Simulation summary

tantalum phosphide (TaP) (P-6m2)
functional: WC
D(E) averaged from about 0.2 eV below to about 0.2 eV above EF: 0.148 states/eV per atom

PtNiGe2 (Pmc2_1), [001] axis strained uniaxially by -3%
functional: DFT-PBE
D(E) averaged from about 0.2 eV below to about 0.2 eV above EF: 0.345 states/eV per atom
strain energy Es: 5.733 meV per atom
stress along the uniaxial loading direction (positive for tension): -4.130 GPa